Computed values

HSE06 gives tetragonal Ge1 Sb1 Ta1 (space group P4/nmm) (remark: doubtful: it includes the strain energy of another functional's geometry) a formation energy from the elements of -0.29 eV per atom. PBEsol predicts that Ga6AlBP4Sb4 (space group Cm) has a formation energy from the elements of -0.12 eV per atom. r²SCAN+SOC gives Ti4In (space group Immm) (remark: doubtful: it includes the strain energy of another functional's geometry) a formation energy from the elements of -0.11 eV per atom. LDA gives cubic CaZrF6 (space group Fm-3m) (remark: doubtful: it includes the strain energy of another functional's geometry) a formation energy from the elements of -3.99 eV per atom. MACE-MPA-0 (machine-learned potential) predicts that CaMgB8 (space group Pmn21) has a formation energy from the elements of -0.14 eV per atom. HSE06 predicts that orthorhombic Ag1 Au1 La3 (space group Cmcm) has a formation energy from the elements of -0.42 eV per atom. MACE-MPA-0 (machine-learned potential) predicts that Pt2Ni (space group I4/mmm) has a formation energy from the elements of -0.08 eV per atom. PBEsol+D3(BJ) predicts that orthorhombic Ba1 O3 Sn2 (space group Pca21) (remark: doubtful: it includes the strain energy of another functional's geometry) has a formation energy from the elements of -1.99 eV per atom. r²SCAN gives orthorhombic Ca1 Cu2 Mg2 (space group Cmc21) a formation energy from the elements of -0.07 eV per atom. SevenNet-l3i5 (machine-learned potential) gives monoclinic Pb1 Pt6 Sb3 Zn2 (space group Pm) a formation energy from the elements of -0.38 eV per atom. r²SCAN gives tetragonal Nb8 S3 Se1 (space group I4mm) (remark: doubtful: it includes the strain energy of another functional's geometry) a formation energy from the elements of -0.74 eV per atom. MACE-MPA-0 (machine-learned potential) predicts that hexagonal N2 W1 (space group P6422) has a formation energy from the elements of -0.25 eV per atom. r²SCAN+D3(BJ)+SOC predicts that hexagonal C2 Sc4 Se1 Sn1 (space group P-6m2) (remark: doubtful: it includes the strain energy of another functional's geometry) has a formation energy from the elements of -1.15 eV per atom. SevenNet-l3i5 (machine-learned potential) predicts that tetragonal Fe1 Ir1 Si2 Y1 (space group I-4m2) has a formation energy from the elements of -0.88 eV per atom. r²SCAN gives orthorhombic Ca1 In2 Ni1 (space group Cmcm) a formation energy from the elements of -0.44 eV per atom. r²SCAN predicts that hexagonal C2 Ge1 Ti4 Zn1 (space group P-6m2) has a formation energy from the elements of -0.80 eV per atom. r²SCAN gives rhombohedral N2 P1 W3 (space group R32) a formation energy from the elements of 0.00 eV per atom. HSE06 gives triclinic Ge3 O1 Se5 (space group P1) a formation energy from the elements of -0.42 eV per atom. SevenNet-0 (machine-learned potential) predicts that Ti3InO (space group Cmcm) has a formation energy from the elements of -1.15 eV per atom. PET-OMAD-S (machine-learned potential) gives orthorhombic Ir1 Mo2 Re1 Ta4 (space group Pmmm) a formation energy from the elements of -0.38 eV per atom. PBEsol gives tetragonal Cd1 Se4 Sn3 (space group P4/mmm) a formation energy from the elements of -0.44 eV per atom. rMS-RPBEl predicts that orthorhombic Nb3 Ta1 W4 (space group Pmmm) (remark: doubtful: it includes the strain energy of another functional's geometry) has a formation energy from the elements of -0.06 eV per atom. HSE06 predicts that orthorhombic Ir3 Ni3 Zr2 (space group Pmmm) has a formation energy from the elements of -0.63 eV per atom. LDA predicts that rhombohedral Ca1 Mg1 P2 Te6 (space group R3) (remark: doubtful: it includes the strain energy of another functional's geometry) has a formation energy from the elements of -0.41 eV per atom. BEEF-vdW predicts that monoclinic La1 P6 Y5 (space group C2/m) (remark: doubtful: it includes the strain energy of another functional's geometry) has a formation energy from the elements of -1.64 eV per atom. MACE-MPA-0 (machine-learned potential) gives trigonal C2 In2 Ta1 Ti3 (space group P3m1) a formation energy from the elements of -0.65 eV per atom. HSE06 gives orthorhombic Al2 As3 In2 Sb1 (space group Amm2) a formation energy from the elements of -0.40 eV per atom. PBEsol+D3(BJ) predicts that tetragonal Au2 Ba5 O8 (space group I4/mmm) (remark: doubtful: it includes the strain energy of another functional's geometry) has a formation energy from the elements of -2.18 eV per atom. PBEsol+D3(BJ) predicts that Bi4Sb2Se9 (space group P-1) (remark: doubtful: it includes the strain energy of another functional's geometry) has a formation energy from the elements of -0.34 eV per atom. BEEF-vdW predicts that monoclinic Au1 Ca1 Ga1 In1 (space group C2/m) (remark: doubtful: it includes the strain energy of another functional's geometry) has a formation energy from the elements of -0.48 eV per atom. optB86b-vdW gives monoclinic As2 Be1 Mg1 P2 Si2 (space group C2) (remark: doubtful: it includes the strain energy of another functional's geometry) a formation energy from the elements of -0.29 eV per atom. SCAN+rVV10 gives monoclinic S1 Se5 Sn6 (space group C2/m) (remark: doubtful: it includes the strain energy of another functional's geometry) a formation energy from the elements of -0.38 eV per atom.